First-principles data

Within PBEsol+SOC, NaCrF6 (space group Fm-3m) is found to have a calculated energy gap of 0.00 eV.